{"formula": "InGaP2", "sg": "P3m1", "xc": "GGA-PBE", "formation energy [eV/atom]": -0.28}
{"formula": "tetragonal Sr2HfPbO6", "sg": "I4/m, No. 87", "xc": "GGA-PBEsol", "formation energy [eV/atom]": -2.60}